First-principles data

GGA-PBE run on orthorhombic Cd2SeTe (space group Amm2, no. 38) finished: lattice constant a = 5.615 Å, lattice constant b = 5.784 Å, lattice constant c = 7.048 Å, density = 6.259 g/cm³, mean distance to the nearest neighbour = 2.770 Å